Calculated properties

According to AM05, the Zr-Ti-Fe-Cu compound ZrTi2Fe2Cu [I4mm, No. 107] has a density of states within about 0.4 eV of the Fermi level of 0.820 states/eV per atom.

At the DFT-HSE06 level, a Zr-for-Sc substitution (Zr_Sc) in a sheet of ScOBr (1 of 8 replaced) (remark: doubtful) shows an electron affinity of 3.16 eV.

According to DFT-r2SCAN, a Pt-for-Ge substitution (Pt_Ge) in chalcopyrite MgGeP2 (1 of 8 replaced) has a lattice constant a of 5.780 Å, a lattice constant c of 10.50 Å, a mean distance from the doped site to its 4 nearest neighbours of 2.305 Å and a change in volume per atom of -0.257 %.

At the DFT-PBEsol level, neutral antisite Na on the Hf sublattice (Na_Hf) in sodium bismuth hafnium oxide NaBiHf2O6 [C2/m, No. 12] (30 atoms per supercell, pure elements as reference) shows a formation energy of 7.45 eV.

At the DFT-r2SCAN level, the (101) surface of V-Ir compound VIr2 [I4_1/amd, No. 141] (film thickness 11.2 Å) shows a magnetic moment of 0.11 μB/atom.

At the DFT-r2SCAN level, a Zn-for-Ta substitution (Zn_Ta) in A15 Ta3Sn (1 of 24 replaced) shows a substitution energy of 0.62 eV.

According to DFT-PBEsol, the (110) surface of Ta4WRu [P4/mmm] (4.5 Å film) has a density of states within about 0.2 eV of the Fermi level of 1.370 states/eV per atom.

At the DFT-r2SCAN level, a Na-for-Ca substitution (Na_Ca) in CaGe2O5 [Pbam, No. 55] (1 of 4 replaced) shows a lattice constant a of 7.353 Å, a lattice constant b of 8.264 Å, a lattice constant c of 5.721 Å, a mean distance from the doped site to its 8 nearest neighbours of 2.473 Å and a change in volume per atom of 0.149 %.

At the DFT-HSE06 level, Mg substituting for Sc (site 2 of 3) in Sc5Si6 [P2/m] (1 in 20) shows a substitution energy of 2.12 eV.

At the DFT-HSE06 level, an Au-for-Zr substitution (Au_Zr) in lanthanum zirconium oxide La2Zr2O7 [Fd-3m, No. 227] (1 of 8 replaced) (remark: doubtful) shows a calculated widest gap near the Fermi level of 1.677 eV.

According to PBEsol+DMFT, an isolated sheet of vanadium platinum sulfide VPtS4 [C2/m, No. 12] (1-layer slab) has a largest lasting moment of a d shell in the paramagnet of 0.704 μB, a largest instantaneous moment of a d shell of 1.879 μB and a mass enhancement of the quasiparticles of 1.658.

According to rMS-RPBEl, ScHfN2 [P4/mmm] has a density of states within about 0.4 eV of the Fermi level of 0.214 states/eV per atom.

According to DFT-HSE06, Hg substituting for In (site 3 of 3) in In2AlAs3 [C2] (8.33% Hg) has a calculated widest gap near the Fermi level of 0.912 eV and a calculated gap between filled and empty levels of 0.000 eV.

According to SOGGA, the (100) surface of melilite-type Ba2CuGe2O7 (film thickness 8.5 Å) has a largest spin moment on one atom of 0.522 μB.

According to HISS, neutral antisite Pd on the Zn sublattice (Pd_Zn) in ordered Mg0.5Zn0.5Pd [I4/mmm, No. 139] (simulation box of 32 atoms) has a density of states within about 0.4 eV of the Fermi level of 0.188 states/eV per atom.

According to DFT-r2SCAN, the (10-10) surface of Hf-Pt-Al compound HfPtAl [P-62m, No. 189] (film thickness 6.1 Å) has a mean distance to the nearest neighbour of 2.624 Å, a distance between the film's outermost nuclei of 4.608 Å and a shortest distance between two atoms of 2.517 Å.

According to rev-vdW-DF2, a neutral Pt vacancy (site 3 of 4) in Ti2Pt9Ge [P4/mmm] (24-atom cell, from the pure elements) (remark: doubtful: it includes the strain energy of another functional's geometry) has a formation energy of 1.88 eV.

According to DFT-PBEsol, Y3AlSe2 [Immm] has a volume of 24.1 Å³/atom.

According to PET-OMat-S (machine-learned potential), Ti4C2SSe [P-6m2] (remark: without LO-TO splitting) has a highest zone-center phonon of 588 cm-1.

According to BEEF-vdW, the (100) surface of Fr2MoOCl5 [I4mm, No. 107] (film thickness 3.6 Å) has a magnetic moment of 0.11 μB/atom.

According to r²SCAN+rVV10, the (11-20) surface of SrLaTeSe [R3m, No. 160] (film thickness 4.4 Å) has a calculated band gap of 0.00 eV.

At the r²SCAN+rVV10 level, Co substituting for Al in AlPS3Se [P1] (1 in 6) shows a substitution energy of 2.61 eV.

According to r²SCAN+rVV10, neutral H in an interstitial position (H_i) in Hf-Fe-Ni compound Hf6FeNi [C2/m, No. 12] (simulation box of 32 atoms) has a density of states within about 0.4 eV of the Fermi level of 0.927 states/eV per atom.

At the r²SCAN+SOC level, a vanadium-for-Ti substitution in TiMo3Si2C6 [P3m1, No. 156] (1 of 4 replaced) shows a substitution energy of 0.60 eV.